* tetragonal AgCdAlTe3 in P-4: r2SCAN+rVV10 bulk modulus B0 47 GPa
* rhombohedral SrTiO3 in R-3: r2SCAN bulk modulus B0 129 GPa; vs measured: SrTiO3 (perovskite, cubic, Pm-3m): bulk modulus 172.03 GPa (298 K, isothermal, from single-crystal elastic constants, ultrasonic pulse)
* Mn6GeSi in P4/mmm: r2SCAN bulk modulus B0 139 GPa
* triclinic Na2Ni3O5 in P-1: r2SCAN+U bulk modulus B0 144 GPa